Within PBE+D3(BJ), a two-dimensional crystal of WMoS$_2$Se$_2$ (Pm) (layer count 2) is found to have an E$_{vac}$ − E$_{VBM}$ of 5.13 eV.